Simulation summary

Compound  Symmetry  Method  Theoretical direct band gap [eV]
Mg5BaSb4  P-3m1, No. 164  DFT-HSE06  1.68